r2SCAN meta-GGA predicts that the orthorhombic TaNb2Mo3 (010) surface (space group Cmmm, #65) (film thickness 4.6 Å) has an E_vac − E_F of 4.6 eV.
DFT (PBEsol) predicts that the monoclinic Fr2N2Br (010) surface (space group C2/m, #12) (film thickness 7.4 Å) has an E_vac − E_F of 1.8 eV.
vdW-DF3-opt1 gives the tetragonal VW2Si6 (110) surface (space group I4/mmm, #139) (film thickness 4.5 Å) an E_vac − E_F of 4.5 eV.
r2SCAN+SOC predicts that the tetragonal ordered Ba0.5Sr1.5Zn (110) surface (space group P4mm, #99) (film thickness 8.3 Å) has an E_vac − E_F of 2.7 eV.
HSEsol gives the tetragonal YCo2Ge2 (100) surface (space group P4/nmm, #129) (film thickness 8.0 Å) an E_vac − E_F of 4.2 eV.
HSE06 hybrid DFT predicts that the monoclinic Ba3AuAg3 (001) surface (space group C2/m, #12) (film thickness 15.9 Å) has an E_vac − E_F of 2.5 eV.
r2SCAN+rVV10 gives the tetragonal La4AgAl (110) surface (space group P4/mmm, #123) (film thickness 8.2 Å) an E_vac − E_F of 3.2 eV.
DFT (PBEsol) predicts that the tetragonal Ir5CoAl4 (110) surface (space group P4/mmm, #123) (film thickness 6.3 Å) has an E_vac − E_F of 5.1 eV.
r2SCAN meta-GGA gives phosphorus substituting for sulfur (next to 2 Nb and 1 W) in a sheet of NbWSnS6 (1 out of 30) an E_vac − E_F of 5.9 eV.
optPBE-vdW predicts that the orthorhombic Y3Pt2Si3 (110) surface (space group Cmcm, #63) (film thickness 7.8 Å) has an E_vac − E_F of 3.5 eV.
DFT-LDA gives the orthorhombic Zr2Al3 (100) surface (space group Fdd2, #43) (film thickness 11.9 Å) an E_vac − E_F of 4.0 eV.
r2SCAN+D3(BJ) gives a nanosheet of monoclinic TiV2Se6 (space group C2/m, #12) (2 layers thick) an E_vac − E_F of 5.6 eV.
WC predicts that a thin film exposing the (110) face of TaCuZn2 (thickness ≈ 8 Å, Co substituted for the outermost Cu) has an E_vac − E_F of 3.8 eV.
DFT (PBEsol) predicts that the orthorhombic Zr2MoSi6 (001) surface (space group C222, #21) (film thickness 20.0 Å) has an E_vac − E_F of 3.4 eV.
r2SCAN meta-GGA predicts that the tetragonal HfPd2Au (110) surface (space group P4/mmm, #123) (film thickness 12.1 Å) has an E_vac − E_F of 4.6 eV.
HSE06 hybrid DFT predicts that the tetragonal VRu4Ge3 (100) surface (space group I4/mmm, #139) (film thickness 8.4 Å) (remark: doubtful) has an E_vac − E_F of 4.7 eV.
HSE06 hybrid DFT gives the tetragonal TiAu3Zn2 (110) surface (space group P4/mmm, #123) (film thickness 4.3 Å) an E_vac − E_F of 4.2 eV.
DFT (PBEsol) gives the tetragonal Sc3Rh2Ag (110) surface (space group P4/mmm, #123) (film thickness 6.8 Å) an E_vac − E_F of 3.9 eV.
r2SCAN meta-GGA gives the monoclinic WP4 (001) surface (space group C2/c, #15) (film thickness 10.9 Å) an E_vac − E_F of 5.0 eV.
DFT-LDA gives the tetragonal Ta2Ir2AlSb (110) surface (space group I-42d, #122) (film thickness 8.6 Å) an E_vac − E_F of 4.6 eV.
HSE06 hybrid DFT gives the rhombohedral Ti3TaC2N2 (11-20) surface (space group R-3m, #166) (film thickness 4.6 Å) an E_vac − E_F of 3.7 eV.
HISS predicts that the tetragonal MnFe2Ni (100) surface (space group I4/mmm, #139) (film thickness 3.5 Å) has an E_vac − E_F of 3.6 eV.
HSE06 hybrid DFT gives the tetragonal Hf3Nb2C3N2 (110) surface (space group I4/mmm, #139) (film thickness 9.0 Å) an E_vac − E_F of 2.9 eV.
DFT (PBEsol) gives the hexagonal ScCuIn (11-20) surface (space group P63/mmc, #194) (film thickness 6.7 Å) an E_vac − E_F of 4.3 eV.